polar Pca2₁ phase of Hf0.5Zr0.5O2 with 6.25 cat.% Er and compensating vacancies on 1.56% of O sites, lattice-matched to the polar phase's (001) plane under +2% biaxial strain, own minimum-energy orientation, cation disorder from a single Hf15Zr15Er2O63 SQS by r2SCAN+rVV10 → ECN(O) 3.3, mean bond distance of O to its bonded neighbours 2.148 angstrom
zinc blende ZnO with Na on 16.7% of the cation sites and B on 16.7% of the cation sites, stress-free, one quasi-random Zn32Na8B8O48 cell by r2SCAN+rVV10 → ECN(O) 2.4, mean bond distance of O to its bonded neighbours 1.695 angstrom